DFT results

At the r2SCAN level, CuIrO3 (space group P2_12_12) shows a net magnetic moment μ of 0.0 μB/atom.
At the r2SCAN level, Co6CuP4 (space group P-6m2) shows a net magnetic moment μ of 0.0 μB/atom.